P at the coincidence-site interface formed by Ir(111) and wurtzite-type AlN(000-1) with N termination, one solute atom per 0.77 nm², matched at 4:3 surface cells, rotated by 30°, AlN strained by 1% and 1%; r2SCAN (remark: not checked against measurements; an idealized interface, with no sites tried inside the AlN; the fracture surfaces are metastable); surface segregation energy E_seg^surf relative to substitution in bulk Ir, solute on the Ir fracture surface (negative if bound): -4.39 eV
Mn at the Ir(111)/3C-SiC(111) coincidence interface with Si-terminated SiC, one solute atom per 0.77 nm², matched at 4:3 surface cells, rotated by 30°, SiC strained by 1.9% and 1.9%; r2SCAN (remark: not checked against measurements; an idealized interface, with no sites tried inside the SiC; the conductor would break within itself first; includes a transfer of charge that parted faces wouldn't have); free-surface segregation energy of a substitutional solute in bulk iridium, segregated to the SiC fracture surface (negative if bound): 0.86 eV